First-principles data

| Crystal | System | Method | Remark | Passivation energy referenced to molecular Br$_{2}$ (negative = exothermic, E$_{F}$ at mid-gap of Si$_{0.75}$Ge$_{0.25}$) [eV] | ΔE$_{pass}$ for HBr → 1/2 H$_{2}$ passivation (exothermic < 0), E$_{F}$ at midgap of Si$_{0.75}$Ge$_{0.25}$ [eV] |
|---|---|---|---|---|---|
| Si dangling bond (backed by three O) with added Br near the interface of SiO2 on Si0.75Ge0.25(001) strained to Si | 3.6 angstroms inside the SiO$_{2}$ (amorphous) from interface 2 | HISS | one site in one model; the site was built around H, so may be tight; a lower structure may be missing; not checked against measurements | -3.16 | -2.59 |